crystal  system  functional  remark  shortest Ti–Ti bond [Å]  longest Ti–Ti bond length [Å]  length of the Ti-Co bond to the adsorbed species [Å]
clean Ti(0001)  surface Ti atom (bonded to 9 Ti, and to Co of the adsorbate; level with the adsorbate-free surface's top heavy atom) beside the adsorbed product of the step CoCp(CO)2 → Co(C5H5)(CO)* + CO*, coverage = 0.84/nm2  r2SCAN+rVV10  the product may have lower forms  2.72  3.05  2.39